{"compound": "C1 Si1", "space_group": "P6₃mc, no. 186", "system": "4H polytype, [101̄0] uniaxial compression, all other stress components zero", "method": "r²SCAN", "distance between the Si-C neighbours that the load stretches most (at 10% compressive strain) [Å]": 1.859, "distance between the Si-C neighbours that the load stretches most (at 12% compressive strain) [Å]": 1.859, "distance between the Si-C neighbours that the load stretches most (at 14% compressive strain) [Å]": 1.860, "distance between the Si-C neighbours that the load stretches most (at 16% compressive strain) [Å]": 1.866, "distance between the Si-C neighbours that the load stretches most (at 16.6% compressive strain) [Å]": 1.868, "distance between the Si-C neighbours that the load stretches most (at 17.3% compressive strain) [Å]": 1.871}